Compound; Symmetry; Case; Method; Remark; ε_⊥ (normal to the (0001) plane) [%]
Ti3Co3Si2Ge; P-6; -1% (0001) biaxial strain; DFT (PBE); -; 0.966
IrCo; P6_3/mmc; +1.2% (0001) biaxial strain; DFT (PBE); not the ground state; -0.579
phenacite-type germanium(IV) nitride; -; -3% (0001) biaxial strain; DFT (PBEsol); -; 1.728
MnB2; P6/mmm; -3% biaxial strain in the (0001) plane; DFT (PBEsol); -; 2.643
ordered Sn0.5Ge0.5; R-3m; +1.5% (0001) biaxial strain; DFT (PBEsol); -; -0.808
SnGe2SeTe2; P3m1; +1.5% biaxial strain in the (0001) plane; DFT (PBEsol); -; -1.526
ferroelectric LN; R3c; +1.5% (0001) biaxial strain; DFT-LDA; -; -0.920
Ge2InGaTe5; P3m1; +0.75% (0001) biaxial strain; rev-vdW-DF2; -; -0.880
beta-titanium tribromide; P6_3/mcm; +2.4% (0001) biaxial strain; PBE+D3(BJ); -; -0.288
ordered In0.5Ga0.5Sb; P3m1; -1% (0001) biaxial strain; DFT (PBE); -; 0.462
In4O4SeS; P-6m2; +0.5% (0001) biaxial strain; DFT (r2SCAN); -; -0.468
Ga2AlN3; P3m1; +0.75% biaxial strain in the (0001) plane; DFT (PBEsol); -; -0.382